wurtzite aluminium nitride [#186], +3.6% biaxial strain parallel to (0001), zero out-of-plane strain; HSE06@PBE; computed electronic band gap: 4.69 eV [experimental value: unstrained AlN (adamantine, P63mc): band gap = 6.2 eV (300 K)]